Calculated properties

Conduction electrons in ZnTiO3 (zinc metatitanate) (space group No. 167) was studied in HSE06 with spin–orbit coupling, where its S at carrier concentration 1e+18 cm⁻³ and T = 600 K equals -786 μV K⁻¹, its S at carrier concentration 1e+19 cm⁻³ and T = 600 K equals -588 μV K⁻¹, its S at carrier concentration 1e+20 cm⁻³ and T = 600 K equals -390 μV K⁻¹ and its S at carrier concentration 1e+21 cm⁻³ and T = 600 K equals -195 μV K⁻¹.

Ba2MnO4 (space group No. 139) was studied in r2SCAN+U, where its rms atomic displacement of barium per Cartesian direction at 0 K equals 0.034 angstrom, its rms atomic displacement of manganese per Cartesian direction at 0 K equals 0.038 angstrom and its rms atomic displacement of oxygen per Cartesian direction at 0 K equals 0.059 angstrom.

Within r²SCAN, Y2TeO6 (space group No. 14) is found to have a root-mean-square displacement of yttrium atoms along a at 298 K of 0.068 angstrom, an rms displacement of Y along the b axis at 298 K of 0.066 angstrom, an rms displacement of Y along c at 298 K of 0.082 angstrom, a root-mean-square displacement of tellurium atoms along a at 298 K of 0.059 angstrom, an rms displacement of Te along the b axis at 298 K of 0.062 angstrom and an rms displacement of Te along c at 298 K of 0.065 angstrom.

Within r²SCAN, TiCr5Ga2 (space group No. 115) is found to have an rms atomic displacement of titanium per Cartesian direction at 0 K of 0.043 angstrom, an rms atomic displacement of chromium per Cartesian direction at 0 K of 0.043 angstrom and an rms atomic displacement of gallium per Cartesian direction at 0 K of 0.039 angstrom.

Within r²SCAN, Mg2ZnP2 (space group No. 156) (calculated at 300 K) is found to have a 50% quantile of the κL-weighted phonon frequency distribution for a 100 nm grain size of 77 cm-1 and a 90% quantile of the κL-weighted phonon frequency distribution for a 100 nm grain size of 207 cm-1.

Within r2SCAN with spin–orbit coupling, conduction electrons in α-beryllium dihydride (space group No. 72) is found to have a peak thermoelectric power factor per relaxation time at room temperature of 9.4 ×10¹⁰ W/(m K² s), a peak thermoelectric power factor per relaxation time at 600 K of 31 ×10¹⁰ W/(m K² s) and a peak thermoelectric power factor per relaxation time at 900 K of 59 ×10¹⁰ W/(m K² s).

SrPdCd2 (space group No. 63) was studied in r²SCAN, where its TCR at room temperature equals 0.34 % per K, its electrical resistivity at 77 K equals 4.8 μΩ cm, its 8 nm wire resistivity at room temperature along the best of three axes equals 27 μΩ cm, its 300 K current-weighted mean free path of conduction electrons equals 8.3 nm, its Drude lifetime τD at room temperature equals 10 fs and its electronic heat conductivity λe at room temperature by the Wiedemann–Franz–Lorenz law equals 33 W m⁻¹ K⁻¹.

Within r2SCAN+rVV10, Y2MgTe4 (space group No. 12) is found to have a phonon cut-off frequency ν_max of 261 cm-1, a highest zone-center longitudinal optical phonon frequency of 261 cm-1, a mean vibrational frequency of 121 cm-1, a θD (from mean phonon frequency) of 231 K, a largest phonon band gap of 0 cm-1 and a zero-point vibrational energy of 22.4 meV/atom.